Calculations on a neutral nitrogen interstitial (N_i) in C7HfNb2Ta4 in C2/m (28-atom host supercell) with MS0 yield a density of states within about 0.4 eV of the Fermi energy of 0.277 states/eV per atom.
With LDA+U, we obtain for Mn substituting for Mg in rock-salt MgSe in Fm-3m (1 in 27) a total spin magnetic moment of the cell of 5.001 μB and a highest spin moment of any atom of 4.514 μB.
Calculations on a neutral missing antimony atom (v_Sb) (site 4 of 4) in ordered Ga0.75Al0.25Sb in Pm (32-atom host supercell) with r²SCAN yield an average outward displacement of the defect's nearest neighbors of -0.324 Å and a largest displacement of a host atom of 0.558 Å.
With HISS, we obtain for a (001)-oriented film of Ag4Cu (~11 Å slab cut parallel to {103} of the tetragonal parent structure, with Au occupying the outermost Ag sites) a calculated energy gap of 0.0 eV.
Calculations on a neutral missing selenium atom (v_Se) (site 2 of 2) in Cr4Se8Sn in R-3m (26-atom host supercell) with r²SCAN yield a total spin magnetic moment of the cell of 22.3 μB and a highest spin moment of any atom of 3.230 μB.
With HSE06, we obtain for Zr4ZnIn in C2/m (remark: doubtful: it includes the strain energy of another functional's geometry) a formation energy of -0.2 eV/atom.
Calculations on the (11-20) surface of BaPdInGa in R3m (8.9 Å film) with HSE06 yield a work function of 3.2 eV.
Calculations on a (100)-oriented film of InNi2Sn2 (~9 Å slab cut parallel to {100} of the tetragonal parent structure, with Bi occupying the outermost Sn sites) with r²SCAN (remark: doubtful) yield a density of states within about 0.2 eV of the Fermi energy of 0.491 states/eV per atom.
Calculations on a free-standing 2D crystal of Se6Ti2Zr with vdW-DF2 (remark: doubtful) yield a work function of 5.7 eV.
With HSE06+D3, we obtain for a free-standing 2D crystal of ordered Sb2S0.5Te2.5 in Cm (layer count 3) a mean nearest-neighbour distance of 2.860 Å, a geometric thickness (center to center of the outermost atoms) of 28.03 Å and an avg. interlayer spacing of 10.27 Å.
With EV93, we obtain for a neutral missing barium atom (v_Ba) in Ba2Ir3O8 in C2/m (26-atom host supercell) (remark: doubtful: the average over energy may be far from the value at the Fermi level itself, and can even change the other way) a density of states within about 0.4 eV of the Fermi energy of 0.487 states/eV per atom.
Calculations on MgInVCl6 in P312 with HSE06 yield a highest spin moment of any atom of 1.913 μB.
Calculations on the (010) surface of Sr2CaAu in Pnma (15.5 Å film) with r²SCAN yield a work function of 2.6 eV.
With r²SCAN, we obtain for CaIr4Si2(001) in P4_2/mnm (9.6-Å-thick slab) a density of states within about 0.2 eV of the Fermi energy of 0.688 states/eV per atom.
With r²SCAN, we obtain for Co8Ti in I4/mmm (remark: doubtful) a density of states within about 0.4 eV of the Fermi energy of 0.818 states/eV per atom, a near-EF spin polarization of -69.01 % and a highest spin moment of any atom of 1.689 μB.
With SCAN+rVV10, we obtain for Co2MoNi(100) in I-4m2 (3.5-Å-thick slab) (remark: doubtful) a net spin moment of 0.8 μB/atom.
Calculations on Ca2RuZn6(0001) in P-3m1 (17.4-Å-thick slab) with r²SCAN+SOC yield a γ_surf of 0.9 J m-2.
With r²SCAN+SOC, we obtain for a neutral missing lanthanum atom (v_La) in Ir3La2PtSn4 in P-4m2 (30-atom host supercell) a density of states within about 0.4 eV of the Fermi energy of 0.625 states/eV per atom.
With PBEsol, we obtain for AgPd2Y4(10-11) in R-3m (8.4-Å-thick slab) a density of states within about 0.2 eV of the Fermi energy of 0.926 states/eV per atom.
With r²SCAN, we obtain for palladium at the nickel position (Pd_Ni) (next to 6 Al and 6 Ni) in Al3Ni5 in Cmmm (substituted fraction x = 1/20) a density of states within about 0.4 eV of the Fermi energy of 0.433 states/eV per atom.
With PET-OMAD-S (machine-learned potential), we obtain for lithium at the gallium position (Li_Ga) in Al3Ba3Ga2 in P6_3/mmc (substituted fraction x = 1/8) a ΔE_sub of 1.2 eV.
With r²SCAN+rVV10, we obtain for Ni5O8(100) in C2/m (13.5-Å-thick slab) (remark: not the ground state) a highest spin moment of any atom of 1.560 μB.
With HSE06, we obtain for CsMgNaO2 in C2/c a volume per atom of 17 Å³/atom.
Calculations on InMnTi2(110) in P4/mmm (4.3-Å-thick slab) with WC yield a work function of 4.0 eV.
Calculations on La4Se5Y(110) in I4/mmm (11.9-Å-thick slab) with HSE06 yield a density of states within about 0.2 eV of the Fermi energy of 0.515 states/eV per atom.
With PBEsol, we obtain for PtRh in R-3m a formation energy of 0.0 eV/atom.
Calculations on a neutral hydrogen interstitial (H_i) in Al7CoTa2Ti2 in Imm2 (24-atom host supercell) with PBEsol+DMFT yield a largest long-lived d-shell local moment in the paramagnetic state of 0.417 μB and a maximum short-time (τ = 0) d-shell moment of 1.631 μB.
With PBEsol, we obtain for Ge2LaMgRh in I-4m2 a density of states within about 0.4 eV of the Fermi energy of 0.520 states/eV per atom.
With DD-RSH-CAM+SOC, we obtain for a neutral missing tellurium atom (v_Te) (next to 3 Cd and 1 Pb) in Cd2PbTe3 in Pmn2_1 (24-atom host supercell) a calculated largest gap near EF of 1.141 eV and a calculated occupied-unoccupied gap of 1.141 eV.
As measured, K2SiF6 (Fm-3m) has a = 8.174 Å (K2PtCl6 type) and a density of 2.66 g/cm³ (cubic). Calculations on cubic potassium hexafluorosilicate in Fm-3m with PBEsol yield an a-axis lattice constant of 8.072 Å, a theoretical density of 2.782 g/cm3, a mean nearest-neighbour distance of 1.964 Å and an average distance between K and its 12 nearest neighbours of 2.871 Å.
Calculations on CNZr3 in Imm2 with PBEsol yield a S-wave velocity of the polycrystalline material of 4.209 km/s and a θD from elastic constants of 564.8 K.
Calculations on Ga10La2Ni(101) in I4/mmm (12.7-Å-thick slab) with r²SCAN yield a calculated energy gap of 0.0 eV.